First-principles data

r2SCAN gives the NaTi<sub>4</sub>S<sub>8</sub>(110) surface in F-43m a vacuum work function of 5.6 eV.
r²SCAN+rVV10 predicts that the (100) surface of Y5Ag2Sb in I4/mcm has a vacuum work function of 3.2 eV.
PBEsol predicts that the TaSn<sub>2</sub>(001) surface in Fddd has a vacuum work function of 4.3 eV.
r2SCAN gives the Ca2TbAu2As2(0001) surface in R-3m, no. 166 a vacuum work function of 5.3 eV.
r2SCAN gives the (21-31) surface of Zr2Fe3Co in R-3m a vacuum work function of 3.7 eV.
r2SCAN gives the MgHf<sub>3</sub>N<sub>4</sub>(100) surface in I4/mmm a vacuum work function of 1.9 eV.
r2SCAN gives the NiPSe(001) surface in Pbca (NSP calculation) a vacuum work function of 5.0 eV.
r²SCAN+rVV10 predicts that the (120) surface of RhPd4Ga2Ge in Pbam has a vacuum work function of 4.7 eV.